polar orthorhombic (Pca21) HfO2 with Nd on 6.25% of the cation sites and compensating vacancies on 1.56% of the O sites, ε = 0% (biaxial), (001) film, Hf30Nd2O63 SQS supercell, uniform P reversal, oxygen moving across the cation planes via a Pbcm structure; LDA (remark: the same calculation in r2SCAN+rVV10 missed its lab check; real films switch at far lower fields); intrinsic coercive field from the path's steepest slope (forward): 19.0 MV/cm; intrinsic coercive field from the path's steepest slope (backward): 18.5 MV/cm
polar orthorhombic (Pca21) ZrO2 with C on 3.12% of the anion sites and compensating vacancies on 3.12% of the O sites, stress-free, Zr32C2O60 cell, uniform polarization reversal with the polar and spacer layers swapping roles; LDA (remark: the same calculation in r2SCAN+rVV10 missed its lab check; real films switch at far lower fields); intrinsic coercive field from the path's steepest slope (forward): 10.8 MV/cm; intrinsic coercive field from the path's steepest slope (backward): 5.1 MV/cm
polar orthorhombic HfO2 (space group 29) with a cation-site Sn fraction of 6.25%, (001) layer under equibiaxial strain of 0%, one Hf30Sn2O64 special quasi-random cell, domain-wall-free switching with interchange of spacer and polar sublayers; r2SCAN+rVV10 (remark: this method missed its lab check; real films switch at far lower fields); intrinsic coercive field from the path's steepest slope (forward): 17.1 MV/cm; intrinsic coercive field from the path's steepest slope (backward): 17.5 MV/cm
polar orthorhombic (Pca21) Hf0.75Zr0.25O2 with Mg on 6.25% of the cation sites and compensating vacancies on 3.12% of the O sites, 0 GPa, one Hf23Zr7Mg2O62 quasirandom supercell, spatially uniform +P to −P switching, tetragonal pathway; r2SCAN+rVV10 (remark: this method missed its lab check; real films switch at far lower fields); intrinsic coercive field from the path's steepest slope (forward): 11.3 MV/cm; intrinsic coercive field from the path's steepest slope (backward): 10.9 MV/cm
Si/C co-substituted wurtzite Al0.67Sc0.33N (8.33% of cation sites Si, 8.33% of anion sites C), no applied stress, one quasirandom Al28Sc16Si4C4N44 supercell, single-domain homogeneous reversal by way of the h-BN-type structure; r2SCAN (remark: the same calculation in r2SCAN+rVV10 missed its lab check; real films switch at far lower fields); intrinsic coercive field from the path's steepest slope (forward): 16.3 MV/cm; intrinsic coercive field from the path's steepest slope (backward): 16.1 MV/cm
wurtzite Zn0.67Mg0.33O with Si on 4.17% of the cation sites and compensating vacancies on 4.17% of the cation sites, stress-free, one quasi-random Zn28Mg16Si2O48 cell, uniform polarization reversal through the layered hexagonal structure; r2SCAN (remark: the same calculation in r2SCAN+rVV10 missed its lab check; real films switch at far lower fields); intrinsic coercive field from the path's steepest slope (forward): 13.9 MV/cm; intrinsic coercive field from the path's steepest slope (backward): 12.4 MV/cm
polar Pca2₁ phase of ZrO2 with 6.25 cat.% Y and 6.25 cat.% Nb, ε = +2% (biaxial), (001) film, Zr28Y2Nb2O64 SQS supercell, uniform P reversal, oxygen moving across the cation planes via a Pbcm structure; r2SCAN+rVV10 (remark: this method missed its lab check; real films switch at far lower fields); intrinsic coercive field from the path's steepest slope (forward): 13.4 MV/cm; intrinsic coercive field from the path's steepest slope (backward): 13.3 MV/cm
polar Pca2₁ phase of HfO2 with 3.12 cat.% Mg and 6.25 cat.% Nb, stress-free boundary conditions, one quasirandom Hf29Nb2MgO64 simulation cell, whole-cell polarization switching that swaps polar and spacer layers; LDA (remark: the same calculation in r2SCAN+rVV10 missed its lab check; another path to the same state is lower; real films switch at far lower fields); intrinsic coercive field from the path's steepest slope (forward): 19.2 MV/cm; intrinsic coercive field from the path's steepest slope (backward): 18.9 MV/cm
w-Zn0.67Mg0.33O with 2.08% Ce and 2.08% compensating vacancies on the cation sublattice, no applied stress, one quasirandom Zn30Mg16CeO48 supercell, single-domain homogeneous reversal by way of the h-BN-type structure; PBEsol (remark: the same calculation in r2SCAN+rVV10 missed its lab check; probably an upper bound; real films switch at far lower fields); intrinsic coercive field from the path's steepest slope (forward): 14.7 MV/cm; intrinsic coercive field from the path's steepest slope (backward): 11.4 MV/cm
polar orthorhombic ZrO2 (space group 29) with a cation-site Sn fraction of 6.25%, (001) film, 0% biaxial strain, Zr30Sn2O64 SQS cell, homogeneous polarization switching via the tetragonal phase; PBEsol (remark: the same calculation in r2SCAN+rVV10 missed its lab check; real films switch at far lower fields); intrinsic coercive field from the path's steepest slope (forward): 9.0 MV/cm; intrinsic coercive field from the path's steepest slope (backward): 10.5 MV/cm
polar Pca2₁ phase of HfO2 with 3.12 cat.% Y and 3.12 cat.% V, stress-free boundary conditions, one quasirandom Hf30YVO64 simulation cell, whole-cell polarization switching that swaps polar and spacer layers; PBEsol (remark: the same calculation in r2SCAN+rVV10 missed its lab check; another path to the same state is lower; real films switch at far lower fields); intrinsic coercive field from the path's steepest slope (forward): 13.5 MV/cm; intrinsic coercive field from the path's steepest slope (backward): 14.5 MV/cm
polar Pca2₁ phase of HfO2 with 6.25 cat.% Ca and 12.5 cat.% Ta, 0 GPa, one Hf26Ta4Ca2O64 quasirandom supercell, spatially uniform +P to −P switching, tetragonal pathway; LDA (remark: the same calculation in r2SCAN+rVV10 missed its lab check; real films switch at far lower fields); intrinsic coercive field from the path's steepest slope (forward): 13.4 MV/cm; intrinsic coercive field from the path's steepest slope (backward): 17.2 MV/cm